1. ZrTi in P-3m1, no. 164, 4:4 superlattice: r2SCAN density of electronic states g(E) within roughly 0.4 eV on either side of the Fermi level 1.210 states/eV per atom
2. ω-tantalum: r2SCAN (remark: without LO-TO splitting) highest-frequency Γ mode without LO–TO splitting 154 cm-1